* (110)-oriented IrSnSe surface (P2_1/c, #14), 8.6 Å thick film: HSE06 (remark: doubtful: it includes the strain energy of another functional's geometry) surface energy 1.38 J/m²
* Mo2STe3 (P-6m2, #187): B3LYP calculated widest gap near the Fermi level 0.574 eV, calculated gap between filled and empty levels 0.574 eV
* Ba8Pd3Cu (R-3m), neutral Ba vacancy (next to 3 Pd), 24-atom cell: r2SCAN density of states within about 0.4 eV of the Fermi level 0.710 states/eV per atom
* Mo2Ga2C (P6_3/mmc, #194), vanadium substituting for Mo, V doping level: 25%: r2SCAN lattice constant a 3.005 Å, lattice constant c 17.98 Å, mean distance from the doped site to its 3 nearest neighbours 2.025 Å, change in volume per atom -2.749 %
* nickel disilicide (I4/mmm, #139), Co substituting for Ni, 1-in-8 doping, with -0.75% equibiaxial strain parallel to (001): LDA density of states within about 0.4 eV of the Fermi level 0.250 states/eV per atom
* In2TeSe (Cm, #8): r2SCAN+D4 formation energy -0.52 eV per atom
* HfTi3Mn2 (P4/mmm, #123): PET-OMat-S (machine-learned potential) (remark: without LO-TO splitting) highest zone-center phonon 308 cm⁻¹
* brownmillerite-type dicalcium aluminate, Na substituting for Ca, on 1 of 8 sublattice sites: r2SCAN lattice constant a 14.37 Å, lattice constant b 5.439 Å, lattice constant c 5.171 Å, mean distance from the doped site to its 7 nearest neighbours 2.459 Å, change in volume per atom -0.449 %
* (001)-oriented In4Sn surface (P4/nbm, #125), 13.1 Å thick film: HSE06 density of states within about 0.2 eV of the Fermi level 0.447 states/eV per atom
* Ta2Co3Au2 (R-3m, #166), neutral Co self-interstitial, simulation box of 28 atoms: r2SCAN largest shift of a host atom 0.145 Å
* RuRhTe4 (P2_1/c, #14): TM density of states within about 0.4 eV of the Fermi level 0.539 states/eV per atom
* (110)-oriented Rb2TcCl2I4 surface (C2/m, #12), 6.1 Å thick film: LDA work function 5.17 eV
* (11-20)-oriented MgCd3SeTe3 surface (P3m1, #156), 11.3 Å thick film: SevenNet-0 (machine-learned potential) surface energy 0.18 J/m²
* RhCoNiAl3 (P3m1), (11-20) surface, 6.1 Å film: r2SCAN density of states within about 0.2 eV of the Fermi level 0.461 states/eV per atom, spin polarisation near the Fermi level -11.70 %, largest spin moment on one atom 1.362 μB
* CaSnO3, (110) film, about 12 Å thick (on the ordered crystal's own axes), with Sr for the outermost Ca: HISS (remark: doubtful: the cells may differ in a second way, such as a distortion that only some of them made, so their differences needn't come from the stated change) ionization energy 6.84 eV
* MgRh2Si (Cmcm, #63): PBEsol (remark: without LO-TO splitting) highest zone-center phonon 445 cm⁻¹
* Mg4VO5 (I4/m, #87): PBEsol (remark: not the ground state) elastic constant C44 115.8 GPa, largest spin moment on one atom 2.276 μB, Poisson's ratio (Hill average) 0.213, longitudinal speed of sound in a polycrystal 8.990 km/s, transverse speed of sound in a polycrystal 5.431 km/s, elastic Debye temperature 845.6 K
* Rh2NiAl3 (P4/mmm, #123): HSE06 bulk modulus 201 GPa
* tin disulfide (I4_1/amd, #141), Ge substituting for S, on 1 of 16 sublattice sites: r2SCAN (remark: doubtful) substitution energy 2.86 eV
* CsBeCl3 (C2/m, #12): HSE06 shortest distance between two atoms 1.978 Å
* Ba2AgCu (R3m, #160): r2SCAN+SOC density of states within about 0.2 eV of the Fermi level 0.685 states/eV per atom, mean Fermi velocity 3.646 10⁵ m/s
* CsBH4 (F-43m), (001) surface, 7.2 Å film: HSE06 ionization energy 7.29 eV
* W2Si (P-31m, #162): PBEsol volume 17.5 Å³ per atom
* PtAl5 (I4/mcm), Ir substituting for Pt, 1 in 4: SCAN (remark: doubtful: it includes the strain energy of another functional's geometry) substitution energy 0.13 eV